Formula & Symmetry & System & Method & Remark & Axial ⁹¹Zr hyperfine coupling b (A∥ = a + 2b) [MHz] \\
\hline
HfZrO$_{4}$ & Pc, monoclinic & (La$_\text{Hf}$–Y$_\text{Hf}$) defect complex, polar orthorhombic phase, Hf and Zr in alternate (001) planes, charge -1, spin 1/2, about C1 symmetry, nucleus: Zr with 7 O at 2.03 to 2.28 Å, 2.07 Å from the atom with the most spin & DD-PBE0 on HSE06 geometries & this charge is never the stable one; the isotropic part lacks core polarization & 0.66 \\
monoclinic ZrO2 & P21/c & La on Zr's site next to interstitial H, charge -1, spin 1/2, about C1 symmetry, nucleus: Zr with 7 O at 2.14 to 2.23 Å and 1 H at 2.37 Å, with the most spin & PBEsol on HSE06 geometries & hardly checked against measurements for such a metal; this charge is never the stable one; the orbital term is left out, and may be large; the isotropic part lacks core polarization & -10.1 \\